DFT results

low-density amorphous InGaZnO4 (5.24 g/cm³), O atom (bonded to 1 In and 1 Ga; to 2 In and 1 Ga without the defect; 1.59 Å from the defect) at interstitial H (charge -1; as a hydroxyl; nearest metals Zn at 2.4 Å, Zn at 2.4 Å, Ga at 2.6 Å, In at 2.9 Å and In at 3.5 Å) | DFT (r2SCAN) (remark: such values missed their lab check; a learned potential made the glass; it may ionize in a larger cell; metals trap two of the electrons, and in HSE06 such forms are almost never as stable as charge +1) | oxygen-17 quadrupolar coupling C_Q: 4.87 MHz | electric field gradient asymmetry parameter: 0.54